Computed values

DFT (r2SCAN) predicts that substitutional Fe on the Ni sublattice at an anti-phase boundary on (112) in nickel monoaluminide in Pm-3m (rigid-body shift (1/2)[11-1]) has a Bader charge of Fe (on the site nearest the fault plane) of -1.07 e, a distance from Fe to its nearest atom (on the site nearest the fault plane) of 2.479 Å, a Bader charge of Fe (far from the fault) of -2.15 e, a distance from Fe to its nearest atom (far from the fault) of 2.474 Å and a relaxation volume (far from the fault) of 0.7 Å³.
DFT (r2SCAN) predicts that iron interstitial migration in titanium disilicide in Cmcm (a < c < b) (remark: a structure wasn't relaxed in its final electronic state) has a Bader charge of Fe (at the transition state) of -1.32 e, a magnetic moment of Fe (at the transition state) of 0 μB, a relaxation volume (at the transition state) of 20.4 Å³, a shortest Fe-Ti distance (at the transition state) of 2.02 Å and a shortest Fe-Si distance (at the transition state) of 2.09 Å.